Computed values

We ran r2SCAN+rVV10 on monoclinic Ca2 Hf1 O6 Pb1 (#14) and found that its magnetization M is 0.00 μB/atom.
When orthorhombic Dy2 F4 S1 (#71) is calculated with DFT-PBE (remark: 4f levels left out), the computed electronic band gap is 2.99 eV.
We ran DFT-r2SCAN on CoPd3 (Pm-3m) and found that its calculated density is 11.03 g/cm³ and its cohesive energy is 4.25 eV/atom.
We ran DFT-r2SCAN on cubic Al2 F6 He1 (#227) and found that its ε∞ (r2SCAN) is 1.72.
When rhombohedral Br2 Mg2 Te1 (#166) is calculated with vdW-DF-cx, the magnetization M is 0.00 μB/atom.
When trigonal Cl6 Co1 Cs2 Li1 (#164) is calculated with DFT-HSE06, the computed smallest direct gap is 3.66 eV.
When cubic F6 Na1 Tl3 (#225) is calculated with DFT-r2SCAN, the calculated density is 7.38 g/cm³, the energy relative to competing phases is -14 meV per atom and the cohesive energy is 3.47 eV/atom.
We ran DFT-r2SCAN on tetragonal Ga1 Ge2 Rh1 Ru1 (#116) and found that its atomic volume is 15.3 Å³ per atom.